Computed values

According to DFT-HSE06, Sc on Mo's site in free-standing monolayer 2H-MoTe2 (remark: such sites, shapes and spins missed their lab check) has a nearest-neighbor Sc–Te distance in charge state +1 of 2.82 Å, a net atomic charge of Sc from Bader analysis, charge state +1 of 1.59 e, a nearest-neighbor Sc–Te distance in charge state 0 of 2.83 Å, a net atomic charge of Sc from Bader analysis, charge state 0 of 1.59 e, a nearest-neighbor Sc–Te distance in charge state -1 of 2.82 Å and a net atomic charge of Sc from Bader analysis, charge state -1 of 1.58 e.